Calculated properties

## MgZn4Te4Se (R3m), light: 520, lifetime: 1, gap: HSE06, bands: semilocal
HSE06, with r2SCAN's spin-orbit correction results
calculated band gap in the cell: 2.17 eV

## tetragonal AgZn2AlTe4 (I-42m), light: 638, lifetime: 1, gap: HSE06, bands: semilocal
HSE06, with r2SCAN's spin-orbit correction results
calculated band gap in the cell: 1.87 eV

## tetragonal MgCd2ZnSi4As8 (P-4), light: 638, lifetime: 1, gap: HSE06, bands: semilocal
HSE06, with r2SCAN's spin-orbit correction results
calculated band gap in the cell: 1.76 eV

## MgCd2Te3 (Cmc21), light: lamp, lifetime: 1, gap: HSE06, bands: semilocal
HSE06, with r2SCAN's spin-orbit correction results
calculated band gap in the cell: 1.87 eV

## tetragonal ZnAl2SnAs4 (I-42m), light: sun, lifetime: 1, gap: HSE06, bands: semilocal
HSE06, with r2SCAN's spin-orbit correction results
calculated band gap in the cell: 1.52 eV

## tetragonal HgZn3Se4 (I-42m), light: lamp, lifetime: 1, gap: HSE06, bands: semilocal
HSE06, with r2SCAN's spin-orbit correction results
calculated band gap in the cell: 1.56 eV

## rhombohedral PbMgO3 (R3c), light: lamp, lifetime: 1, gap: HSE06, bands: semilocal
HSE06, with r2SCAN's spin-orbit correction results
calculated band gap in the cell: 2.07 eV

## monoclinic CdZnGe2As2P2 (C2), light: sun, lifetime: 1, gap: HSE06, bands: semilocal
HSE06, with r2SCAN's spin-orbit correction results
calculated band gap in the cell: 1.31 eV

## monoclinic Zn2GaAlSb2Se2 (P21), light: sun, lifetime: 1, gap: HSE06, bands: semilocal
HSE06, with r2SCAN's spin-orbit correction results
calculated band gap in the cell: 1.78 eV

## trigonal In13P11S3 (P3)
HSE06, with r2SCAN's spin-orbit correction results
calculated band gap in the cell: 1.06 eV

## tetragonal magnesium indium telluride (I-4), light: 520, lifetime: 1, gap: HSE06, bands: semilocal
HSE06, with r2SCAN's spin-orbit correction results
calculated band gap in the cell: 1.75 eV

## TeS7 (P21/c), light: 450, lifetime: 1, gap: HSE06, bands: semilocal
HSE06, with r2SCAN's spin-orbit correction results
calculated band gap in the cell: 2.54 eV